Calculated properties

SnB5O7F3 [#36]; r2SCAN; incompressibility: 41 GPa
Mg5ZnIn2 [#194]; r2SCAN; 3d orbital population per Zn atom (occupied states): 10; centre of gravity of the occupied Zn 3d states with respect to the Fermi energy: -7.87 eV; 5s orbital population per In atom (occupied states): 1.6; centre of gravity of the occupied In 5s states with respect to the Fermi energy: -6.08 eV; 5p orbital population per In atom (occupied states): 3.9; centre of gravity of the occupied In 5p states with respect to the Fermi energy: -2.38 eV
Rb2PbPuBr8 [#10]; r2SCAN+U; principal component of the electric field gradient at the rubidium site: -3.58 ×10²¹ V/m²; EFG asymmetry parameter η at the Rb site: 0.38; magnitude of the Rb quadrupole coupling constant: 11.6 MHz; highest NQR transition frequency for Rb: 5.92 MHz; principal component of the electric field gradient at the lead site: -37.0 ×10²¹ V/m²; EFG asymmetry parameter η at the Pb site: 0.24
KBi(SO4)Cl2 [#19]; r2SCAN; shear modulus G: 12.6 GPa; Young's modulus: 31.9 GPa; Poisson's coefficient ν: 0.27; volumetric mass density: 3.85 g/cm3; inverse volume compressibility: 21.8 GPa; universal elastic anisotropy index: 0.94